When Pd5Al6 in C2/m is calculated with optB86b-vdW, the density of states within about 0.4 eV of the Fermi level is 0.315 states/eV per atom.
We ran HSE03 on a BaCaSn(001) slab in #62 (thickness t = 14.3 Å) and found that its electron affinity is 1.93 eV.
We ran r²SCAN-L on a (110)-oriented film of Sc2RuSn (≈9-Å-thick layer, indices in the ordered crystal's lattice basis) and found that its work function is 3.91 eV.
When a TiNbMoZn(110) slab in #99 (thickness t = 9.2 Å) is calculated with DFT (PBEsol), the density of states within about 0.2 eV of the Fermi level is 0.925 states/eV per atom.
We ran r²SCAN+SOC on a neutral Y monovacancy (next to 2 Pt and 2 Se) in Y7Pt2Se2 in #44 (33-atom host supercell) and found that its density of states within about 0.4 eV of the Fermi level is 0.749 states/eV per atom.
When a VGaO3(010) slab in #63 (thickness t = 18.1 Å) is calculated with HSE06 hybrid DFT (remark: not the ground state; doubtful: the cells may be in different spin or electronic states, so their differences needn't come from the stated change), the electron affinity is 2.41 eV.
When a CaGa2SiN4(100) slab in #121 (thickness t = 12.3 Å) is calculated with r²SCAN+rVV10, the computed band gap is 0.73 eV.
When a Cu7GaAl4(001) slab in #2 (thickness t = 6.3 Å) is calculated with HSE06 hybrid DFT, the work function is 4.55 eV.